Calculated properties

## a-In–Ga–Zn–O with cation ratio In:Ga:Zn = 1:3:6, Ga atom (with a share of the trapped electrons; neighbours O at 1.88, 1.89 and 1.96 Å; nearest metal Ga at 2.39 Å; 1.73 Å from the defect) at an O vacancy with one H 3.7 Å away (charge -1; as H on metal; the missing O was bonded to 1 Ga and 3 Zn; the metals nearest to the vacant site are Ga at 1.3 Å, Ga at 1.7 Å, Zn at 2.3 Å, Zn at 3.3 Å and Zn at 3.4 Å)
r²SCAN results
remark: a learned potential made the glass; metals trap two of the electrons, and in HSE06 such forms are almost never as stable as charge +1
change in atomic-sphere s occupancy Δn_s (same atom, with the defect minus without): 0.11

## amorphous In-Zn oxide (In:Zn = 1:5), Zn atom (with a share of the trapped electrons; neighbours O at 1.93, 2.00 and 2.05 Å; nearest metal Zn at 2.59 Å; 1.72 Å from the defect) at an O vacancy (charge 0; the missing O was bonded to 1 In and 3 Zn; nearest metals Zn at 1.7 Å, Zn at 1.7 Å, Zn at 1.7 Å, In at 2.5 Å and In at 3.4 Å)
r²SCAN results
remark: a learned potential made the glass
change in atomic-sphere s occupancy Δn_s (same atom, with the defect minus without): 0.06

## a-In–Ga–Zn–O with cation ratio In:Ga:Zn = 2:1:1, In atom (with a share of the trapped electrons; neighbours O at 2.19, 2.25, 2.25, 2.31 and 2.32 Å; nearest metal In at 2.85 Å; 3.73 Å from the defect) at an O vacancy holding one H (charge -1; as H on metal; the missing O was bonded to 1 In and 2 Ga; nearest metals Ga at 1.9 Å, Ga at 2.0 Å, In at 2.3 Å, In at 3.0 Å and Zn at 3.5 Å)
r²SCAN results
remark: a learned potential made the glass; it may ionize in a larger cell; metals trap two of the electrons, and in HSE06 such forms are almost never as stable as charge +1
change in atomic-sphere s occupancy Δn_s (same atom, with the defect minus without): 0.08

## a-In–Ga–Zn–O with cation ratio In:Ga:Zn = 4:1:1, Zn atom (with a share of the trapped electrons; neighbours O at 1.93, 1.94 and 2.15 Å; nearest metal In at 2.64 Å; 1.76 Å from the defect) at an O vacancy with one H 3.6 Å away (charge -1; as H on metal; the missing O was bonded to 2 In, 1 Ga and 1 Zn; the metals nearest to the vacant site are Zn at 1.8 Å, In at 1.8 Å, Zn at 2.5 Å, In at 2.7 Å and In at 3.5 Å)
r²SCAN results
remark: a learned potential made the glass; it may ionize in a larger cell; metals trap two of the electrons, and in HSE06 such forms are almost never as stable as charge +1
change in atomic-sphere s occupancy Δn_s (same atom, with the defect minus without): 0.05

## amorphous Ga-Zn oxide (Ga:Zn = 1:1), Ga atom (with a share of the trapped electrons; neighbours O at 1.87, 1.89 and 1.90 Å; nearest metal Ga at 2.54 Å; 1.51 Å from the defect) at an O vacancy (charge 0; the missing O was bonded to 3 Ga; nearest metals Ga at 1.5 Å, Ga at 1.9 Å, Ga at 2.1 Å, Zn at 3.2 Å and Zn at 3.6 Å)
r²SCAN results
remark: a learned potential made the glass; includes a lasting rearrangement of the glass
change in atomic-sphere s occupancy Δn_s (same atom, with the defect minus without): 0.07

## a-In–Ga–Zn–O with cation ratio In:Ga:Zn = 1:2:1, Ga atom (with a share of the trapped electrons; neighbours O at 1.85, 1.95 and 1.95 Å; nearest metal Ga at 2.46 Å; 6.24 Å from the defect) at interstitial H (charge -1; as a hydroxyl; nearest metals In at 2.7 Å, In at 2.9 Å, Ga at 3.1 Å, Ga at 3.2 Å and In at 3.2 Å)
r²SCAN results
remark: a learned potential made the glass; metals trap two of the electrons, and in HSE06 such forms are almost never as stable as charge +1; includes a lasting rearrangement of the glass
change in atomic-sphere s occupancy Δn_s (same atom, with the defect minus without): 0.10

## amorphous In-Ga oxide (In:Ga = 1:2), In atom (with a share of the trapped electrons; neighbours O at 2.11, 2.13, 2.16 and 2.30 Å; nearest metal In at 2.77 Å; 2.87 Å from the defect) at interstitial H (charge -1; as a hydroxyl; nearest metals Ga at 2.4 Å, Ga at 2.4 Å, Ga at 2.5 Å, Ga at 2.7 Å and In at 2.9 Å)
r²SCAN results
remark: a learned potential made the glass; metals trap two of the electrons, and in HSE06 such forms are almost never as stable as charge +1; includes a lasting rearrangement of the glass
change in atomic-sphere s occupancy Δn_s (same atom, with the defect minus without): 0.12

## a-In–Ga–Zn–O with cation ratio In:Ga:Zn = 4:2:3, In atom (with a share of the trapped electrons; neighbours O at 2.13, 2.20, 2.20 and 2.52 Å; nearest metal In at 2.96 Å; 4.1 Å from the defect) at an O vacancy holding one H (charge -1; as H on metal; the missing O was bonded to 1 In, 1 Ga and 1 Zn; nearest metals Ga at 1.8 Å, Zn at 2.5 Å, In at 2.6 Å, Zn at 3.0 Å and In at 3.5 Å)
r²SCAN results
remark: a learned potential made the glass; it may ionize in a larger cell; metals trap two of the electrons, and in HSE06 such forms are almost never as stable as charge +1
change in atomic-sphere s occupancy Δn_s (same atom, with the defect minus without): 0.17

## amorphous In-Ga oxide (In:Ga = 1:5), In atom (with a share of the trapped electrons; neighbours O at 2.10, 2.14 and 2.34 Å; H at 2.43 Å; nearest metal Ga at 2.48 Å; 1.84 Å from the defect) at an O vacancy holding one H (charge -1; as H on metal; the missing O was bonded to 1 In and 2 Ga; nearest metals In at 1.8 Å, Ga at 2.0 Å, Ga at 2.2 Å, Ga at 3.3 Å and Ga at 3.5 Å)
r²SCAN results
remark: a learned potential made the glass; metals trap two of the electrons, and in HSE06 such forms are almost never as stable as charge +1
change in atomic-sphere s occupancy Δn_s (same atom, with the defect minus without): 0.19

## a-InGaZnO4, In atom (with a share of the trapped electrons; neighbours O at 2.07, 2.20, 2.24 and 2.31 Å; H at 2.30 Å; nearest metal In at 2.80 Å; 1.95 Å from the defect) at an O vacancy with one H 2.3 Å away (charge -1; as H on metal; the missing O was bonded to 3 In and 1 Ga; the metals nearest to the vacant site are In at 1.9 Å, In at 1.9 Å, Ga at 2.1 Å, In at 2.6 Å and Ga at 3.6 Å)
r²SCAN results
remark: a learned potential made the glass; it may ionize in a larger cell; metals trap two of the electrons, and in HSE06 such forms are almost never as stable as charge +1
change in atomic-sphere s occupancy Δn_s (same atom, with the defect minus without): 0.09

## amorphous Ga-Zn oxide (Ga:Zn = 1:5), Zn atom (with a share of the trapped electrons; neighbours O at 1.94 and 2.19 Å; nearest metal Zn at 2.51 Å; 3.98 Å from the defect) at interstitial H (charge -1; as a hydroxyl; nearest metals Zn at 2.3 Å, Zn at 2.5 Å, Zn at 2.8 Å, Zn at 3.0 Å and Zn at 3.4 Å)
r²SCAN results
remark: a learned potential made the glass; metals trap two of the electrons, and in HSE06 such forms are almost never as stable as charge +1; includes a lasting rearrangement of the glass
change in atomic-sphere s occupancy Δn_s (same atom, with the defect minus without): 0.16

## amorphous indium zinc oxide with an atomic In:Zn ratio of 5:1, In atom (with a share of the trapped electrons; neighbours O at 2.14, 2.16, 2.17 and 2.18 Å; nearest metal In at 3.05 Å; 5.47 Å from the defect) at interstitial H (charge -1; as a hydroxyl; nearest metals In at 2.6 Å, In at 2.7 Å, In at 2.7 Å, In at 3.0 Å and In at 3.1 Å)
r²SCAN results
remark: a learned potential made the glass; it may ionize in a larger cell; metals trap two of the electrons, and in HSE06 such forms are almost never as stable as charge +1; includes a lasting rearrangement of the glass
change in atomic-sphere s occupancy Δn_s (same atom, with the defect minus without): 0.07

## a-In–Ga–Zn–O with cation ratio In:Ga:Zn = 2:3:1, In atom (with a share of the trapped electrons; neighbours O at 2.12, 2.13, 2.15 and 2.16 Å; nearest metal In at 2.84 Å; 2.08 Å from the defect) at an O vacancy (charge 0; the missing O was bonded to 3 In; nearest metals In at 1.4 Å, In at 2.1 Å, In at 2.2 Å, Ga at 3.1 Å and Zn at 3.3 Å)
r²SCAN results
remark: a learned potential made the glass
change in atomic-sphere s occupancy Δn_s (same atom, with the defect minus without): 0.06

## amorphous In-Ga-Zn oxide (In:Ga:Zn = 3:1:1), In atom (with a share of the trapped electrons; neighbours O at 2.05, 2.06, 2.18 and 2.39 Å; nearest metal Ga at 2.66 Å; 1.82 Å from the defect) at an O vacancy holding one H (charge -1; as H on metal; the missing O was bonded to 3 In and 1 Ga; nearest metals Ga at 1.6 Å, In at 1.8 Å, In at 2.3 Å, In at 2.7 Å and In at 3.4 Å)
r²SCAN results
remark: a learned potential made the glass; metals trap two of the electrons, and in HSE06 such forms are almost never as stable as charge +1
change in atomic-sphere s occupancy Δn_s (same atom, with the defect minus without): 0.06

## amorphous indium gallium oxide with an atomic In:Ga ratio of 2:1, Ga atom (with a share of the trapped electrons; neighbours O at 1.82, 1.95 and 2.02 Å; nearest metal Ga at 2.49 Å; 2.31 Å from the defect) at an O vacancy holding one H (charge -1; as H on metal; the missing O was bonded to 2 In and 2 Ga; nearest metals In at 1.9 Å, Ga at 2.1 Å, In at 2.2 Å, Ga at 2.3 Å and Ga at 3.4 Å)
r²SCAN results
remark: a learned potential made the glass; it may ionize in a larger cell; metals trap two of the electrons, and in HSE06 such forms are almost never as stable as charge +1; includes a lasting rearrangement of the glass
change in atomic-sphere s occupancy Δn_s (same atom, with the defect minus without): 0.19

## a-In2O3, In atom (with a share of the trapped electrons; neighbours O at 2.07, 2.07, 2.23 and 2.47 Å; nearest metal In at 2.84 Å; 1.63 Å from the defect) at an O vacancy with one H 2.1 Å away (charge -1; as H on metal; the missing O was bonded to 3 In; the metals nearest to the vacant site are In at 1.6 Å, In at 1.8 Å, In at 2.1 Å, In at 3.6 Å and In at 3.8 Å)
r²SCAN results
remark: a learned potential made the glass; it may ionize in a larger cell; metals trap two of the electrons, and in HSE06 such forms are almost never as stable as charge +1
change in atomic-sphere s occupancy Δn_s (same atom, with the defect minus without): 0.08